Calculations on Ir(CH2CHCH2)(CO)3(g) + 6 H2O(g) = Ir(s) + 3 CO2(g) + 3 CO(g) + (17/2) H2(g) with optB88-vdW//rev-vdW-DF2 (remark: this method missed its lab check, putting depositions too far uphill) yield a reaction energy (electronic) of 4.13 eV, a Gibbs reaction energy at 200 °C, all gases at 1 bar each of -1.62 eV, a Gibbs reaction energy at 300 °C, all gases at 1 bar each of -2.48 eV and a Gibbs reaction energy at 400 °C, all gases at 1 bar each of -3.35 eV.
Calculations on solid Ti(C9H19O4Si2)2(OSiMe3)2 (C9H19O4Si2 has SMILES C[Si](C)(C)OC(=O)C=C([O-])O[Si](C)(C)C) (molecular crystal, space group C2/c, 2 formula units per primitive cell, hypothetical packing copied from the Zr analogue) with PBE0-D4//rev-vdW-DF2 (remark: the same calculation in rev-vdW-DF2 missed its lab check on differences between like compounds; melting and decomposition are ignored; this method overstates metal-organics' vapor pressures, on average over tenfold) yield a log₁₀(P_sat/Pa) at 25 °C of -1.6, a log₁₀(P_sat/Pa) at 75 °C of 1.5, a log₁₀(P_sat/Pa) at 125 °C of 3.7, a log₁₀(P_sat/Pa) at 175 °C of 5.5 and a sublimation temperature T_sub at a vapour pressure of 1 mmHg of 361 K.
Calculations on RbNbO3 with the ilmenite structure (cell relaxed at zero pressure) with HSE06 on r2SCAN+rVV10 geometries (remark: not checked against measurements; the perovskite cell is probably only metastable; the ilmenite-type cell's phonons weren't tested) yield a total energy with respect to the perovskite phase of -271.9 meV per formula unit.
Calculations on Mg on Hf's site next to W on Hf's site in monoclinic HfO2 (P21/c) (charge -2, spin 1, about C1 symmetry, nucleus: O with 2 Hf at 2.04 to 2.09 Å and 1 W at 2.06 Å, 2.06 Å from the atom with the most spin) with PBEsol on HSE06 geometries yield a ¹⁷O Fermi contact term of 2.90 MHz, an anisotropic part b of the ¹⁷O hyperfine interaction (A∥ = a_iso + 2b) of -2.60 MHz, a ¹⁷O nuclear quadrupole coupling e²Qq/h of -2.66 MHz and a net spin within the atom's Voronoi cell of 0.089 electrons.
Calculations on the Pt(111)/w-Al0.67Sc0.33N(0001)/Pt(111) capacitor in short circuit (8 cation planes thick, ordered alloy with zigzag chains of the rarer cation, fcc Pt strained to fit the film, abrupt single-domain model, with Ru in place of the metal of the electrode's first plane at its top interface, polarized toward the top interface, at the interface that the polarization points toward) with r2SCAN+rVV10 (remark: not checked against measurements) yield a N_contacts/A for Sc(film)–Ru(electrode) of 14.5 per nm², a closest Sc(film)···Ru(electrode) contact of 2.63 Å and a mean interfacial bond length between film Sc and electrode Ru of 3.21 Å.
With DFT-r2SCAN, we obtain for Rh (Fm-3m) (in tension along [221], other stresses relaxed) a smallest Christoffel matrix eigenvalue ρv² over all directions at 5% tensile strain of 76.8 GPa and a smallest Christoffel matrix eigenvalue ρv² over all directions at 7.5% tensile strain of 33.2 GPa.
With rev-vdW-DF2, we obtain for an ordered monolayer of the thiol C10H5F17S (R-SH → RS* + ½ H2, R = 1H,1H,2H,2H-perfluorodecyl) on bare NiAl(110) surface (surface density 3.46 molecules per nm², 2 in each cell) (remark: this kind of calculation missed its lab check; such changes were mostly too negative) a coating-induced work function change of 0.05 eV.
With HSE06 on r2SCAN geometries, we obtain for an In atom (bonded to 5 O; 3.51 Å from the defect) at an O vacancy holding two H (charge +2; as one H on metal and a hydroxyl; the missing O was bonded to 2 In and 2 Ga; nearest metals Ga at 1.8 Å, In at 2.4 Å, Ga at 2.4 Å, In at 2.4 Å and Ga at 3.4 Å) in amorphous In-Ga mixed oxide with a molar In-to-Ga ratio of 3:1 (remark: such values missed their lab check, which had only other elements; a learned potential made the glass) a ¹¹⁵In quadrupolar coupling constant C_Q of -260 MHz.